[r2SCAN] SrTi(BO3)2 (R-3): density = 3.73 g/cm³, formation energy with respect to competing phases = 2 meV atom⁻¹, cohesive energy Ec = 6.61 eV atom⁻¹